| crystal | case | method | zero-point energy correction [eV] |
|---|---|---|---|
| gaseous CrO2Cl⁺ | singlet, cation of: chlorodioxochromium | ωB97X-D3(BJ) | 0.239 |
| gaseous Ni(CO)3(CNMe)⁺ | doublet, cation of: tricarbonyl(methyl isocyanide)nickel | ωB97X-D3(BJ) | 1.918 |